{"formula": "KAgHgS2", "sg": "C2/m", "case": "+3% biaxial strain in the (010) plane", "xc": "evGW@r2SCAN", "calculated band gap [eV]": 1.1}
{"formula": "Br6Cs2KY", "sg": "Fm-3m", "case": "under biaxial strain of +1.2% in the (001) plane", "xc": "r²SCAN", "calculated band gap [eV]": 4.9}
{"formula": "C2H2N4O12", "sg": "P21/c", "case": "under biaxial strain of +1.2% in the (010) plane", "xc": "rVV10", "calculated band gap [eV]": 3.8}
{"formula": "cubic BaFeO3", "sg": "Pm-3m", "case": "+1.2% uniaxial strain along [001]", "xc": "TM", "calculated band gap [eV]": 0.0}